compound & case & theory & remark & result \\
\hline
amorphous Ga2O3 & nearest metal to an H on metal at an O vacancy holding two H (charge 0) & LAK on r2SCAN geometries & such values missed their lab check; a learned potential made the glass & mean absolute ⁷¹Ga quadrupolar coupling constant C_Q over 8 sites where that atom is Ga 20.1 MHz; lowest absolute value of e²qQ/h (C_Q) for ⁷¹Ga among 8 such sites occupied by gallium 4.7 MHz; highest gallium-71 quadrupolar coupling magnitude C_Q across 8 sites where the atom is gallium 40.6 MHz; 1σ dispersion of the absolute quadrupole coupling constant C_Q of gallium-71 over 8 sites occupied by gallium 11.3 MHz \\
gas-phase dissociative electron attachment e⁻ + AlMe2(dmp) → AlMe(dmp)⁻ + CH3 & dmp: 3-dimethylaminopropyl & PBE0-D3(BJ)//ωB97X-D3(BJ) & not checked against measurements & thermochemical threshold at 0 K 3.39 eV \\